Computed values

crystal	space group	system	method	ionization energy [eV]
Li2AgBr3	C2/m	(010) surface, 12.0 Å film	DFT-PBE	5.94